Compound	Symmetry	Functional	Remark	Result
SrHgAl	#44	r²SCAN	-	average Bader charge of Sr 1.35 e; average Bader charge of Hg -1.52 e; average Bader charge of Al 0.17 e
CoRhPt₂	#65	r²SCAN	-	ħω_p 6.91 eV; rms Fermi velocity ⟨v_F²⟩^(1/2) 5.28 ×10⁵ m/s; λ × ρ_0 5.94 ×10⁻¹⁶ Ω m²; ħω_p,min 6.40 eV; ħω_p (max) 7.50 eV; resistivity–mean free path product along the best axis 5.17 ×10⁻¹⁶ Ω m²
Fe₃Ni₂Rh	#65	r²SCAN	-	EFG V_zz (Rh) 1.67 ×10²¹ V/m²; electric field gradient asymmetry η at the rhodium nucleus 0.02
Cs₃Mg₂HgF₉	#164	r2SCAN shifted to the HSE06 gap	-	absorption threshold for vertical transitions at α = 1 μm⁻¹ 5.76 eV; calculated absorption threshold measured from the band-gap energy 0.42 eV; absorption threshold for vertical transitions at α = 10 μm⁻¹ 6.11 eV; absorption coefficient at 589 nm from direct transitions 0.00 per μm; photovoltaic efficiency limit of a 0.5 μm film from direct optical transitions 0.0 %
C₄H₂P₂OCl₄	#113	HSE	-	calculated direct gap E_g^dir 4.34 eV; calculated band gap with SOC 4.27 eV
ZrTa₂Se₆	#12	r2SCAN+rVV10	metallic, and in good metals electrons carry most of the heat	B/G ratio 1.46; v_l 3.25 km/s; shear wave velocity 1.95 km/s; average speed of sound 2.15 km/s; Debye temperature θ_D 225 K; minimum lattice thermal conductivity κ_min 0.49 W m-1 K-1
SiH₂Br₆	#15	r2SCAN+rVV10	-	enthalpy of formation -0.6 eV/atom
AcHgIO₆	#149	r²SCAN	-	average Bader volume of Hg 19.1 Å^3; average Bader volume of Ac 23.6 Å^3; average Bader volume of I 8.4 Å^3; average Bader volume of O 15.0 Å^3
RbC₂O₂	#12	r²SCAN	-	B/G ratio 2.67; v_l 3.39 km/s; shear wave velocity 1.70 km/s; average speed of sound 1.90 km/s; Debye temperature θ_D 223 K; minimum lattice thermal conductivity κ_min 0.59 W m-1 K-1
NaAgGa₂O₄	#82	r²SCAN	-	EFG V_zz (O) 6.18 ×10²¹ V/m²; electric field gradient asymmetry η at the oxygen nucleus 0.87; magnitude of e²qQ/h at the O site 3.83 MHz; highest ν_NQR(O) 1.03 MHz
half-Heusler TiIrAs	-	r²SCAN	-	valence-band separation E_v1 − E_v2 0.00 eV
Ra₃Sc₂UO₉	#164	r²SCAN	-	formation energy relative to the convex hull 0.0 meV/atom; crystal binding energy relative to isolated atoms 6.36 eV/atom; theoretical density 8.23 g/cm^3; ΔE_f with SOC -3.479 eV/atom
Co₄Pd₃	#139	r2SCAN+SOC	-	μ₀M_spin 1.14 T
Y₃Sc₂Al₃O₁₂ (yttrium scandium aluminum garnet)	#230	r²SCAN	-	dE_g/dP 22.0 meV/GPa; calculated dE_g/d ln V -3.77 eV; calculated slope of the minimum direct gap vs. ln(V/V_0) -3.77 eV; bulk modulus of elasticity 171 GPa
Ba₅Nb₄O₁₅	#164	r²SCAN	-	bulk modulus of elasticity 121 GPa
rhodium(III) oxide(II)	-	r²SCAN	-	electron DOS effective mass 2.5 m0; effective density of states in the conduction band at 300 K 1e+20 cm⁻³; energy separation to the next conduction band 0.00 eV; m_h* 3.1 m0; hole DOS effective mass 4.3 m0; effective density of states for holes at T = 300 K 2.2e+20 cm⁻³
Sc4HfAs5	Immm	r²SCAN	-	Sc 3d PDOS at E_F (states/eV/Sc atom) 0.25; Hf 5d PDOS at E_F (states/eV/Hf atom) 0.50; As 4s PDOS at E_F (states/eV/As atom) 0.002; As 4p PDOS at E_F (states/eV/As atom) 0.076
MgPd8Ga2	C2/m	r²SCAN	-	imaginary part of the interband dielectric function at 3 eV 10; imaginary part of the interband dielectric function at 5 eV 5.6
ScAlGe	Pnma	r²SCAN	-	per-atom electron population of the occupied Ge(4p) states 3.1; occupied Ge 4p band center relative to the Fermi level -3.97 eV
Pb3O2(TeO3)	Cmc21	r2SCAN+rVV10	-	minimum Te–O interatomic distance 1.86 angstrom; minimum Pb–O interatomic distance 2.18 angstrom
La₂YSe₃	#164	r2SCAN+rVV10	-	average Bader volume of La 23.4 Å^3; average Bader volume of Y 16.2 Å^3; average Bader volume of Se 32.1 Å^3
CuAlTeS	I212121	r²SCAN	-	EFG V_zz (Cu) -1.28 ×10²¹ V/m²; electric field gradient asymmetry η at the copper nucleus 0.08; magnitude of e²qQ/h at the Cu site 6.83 MHz; highest ν_NQR(Cu) 3.42 MHz; EFG V_zz (Al) -0.27 ×10²¹ V/m²; electric field gradient asymmetry η at the aluminum nucleus 0.68
La₂AuAl₂	#12	r²SCAN	-	per-atom electron population of the occupied La(5d) states 2.2; occupied La 5d band center relative to the Fermi level -1.76 eV; per-atom electron population of the occupied La(4f) states 0.1; occupied La 4f band center relative to the Fermi level -1.30 eV; per-atom electron population of the occupied Au(5d) states 9.5; occupied Au 5d band center relative to the Fermi level -4.99 eV
Ca₂AgCoN₂	#47	r²SCAN	-	calculated direct gap E_g^dir 0.54 eV
BaSr2MgSe4	Cmcm	r2SCAN+rVV10	-	EFG V_zz (Ba) -3.48 ×10²¹ V/m²; electric field gradient asymmetry η at the barium nucleus 0.57; magnitude of e²qQ/h at the Ba site 19.9 MHz; highest ν_NQR(Ba) 10.4 MHz; EFG V_zz (Sr) 2.51 ×10²¹ V/m²; electric field gradient asymmetry η at the strontium nucleus 0.13
Na2AgNiO4	P2/m	r2SCAN+U	-	electron m* (∥ b) 0.82 m0; effective electron mass at 11° to the ab-plane normal 1.5 m0; electron mass 11° off the a-axis 3.4 m0
SrIrPdGa2	I-4m2	r²SCAN	-	imaginary part of the interband dielectric function at 3 eV 8.1; imaginary part of the interband dielectric function at 5 eV 4.3
Na2TlSnBr6	R3	r2SCAN+rVV10	-	conduction-band effective mass 8.50 m0
GaSe2	P1	r2SCAN+rVV10	-	in-plane electron effective mass 0.93 m0; electron DOS effective mass 0.97 m0; effective density of states in the conduction band at 300 K 2.4e+19 cm⁻³; energy separation to the next conduction band 0.63 eV; m_h* 3.0 m0; in-plane m_h* 2.2 m0
Ta₂Co₃Ge	#194	r²SCAN	-	DOS(E_F) 0.89 per eV per atom
La2Zn6Ge3	P-62m	r²SCAN	-	elastic stiffness constant C11 163 GPa; elastic stiffness constant C12 43.3 GPa; elastic stiffness constant C13 44.5 GPa; elastic stiffness constant C33 149 GPa; elastic stiffness constant C44 56.2 GPa
Pd₈Al₂Sb	#44	r²SCAN	-	per-atom electron population of the occupied Sb(5p) states 3.1; occupied Sb 5p band center relative to the Fermi level -4.68 eV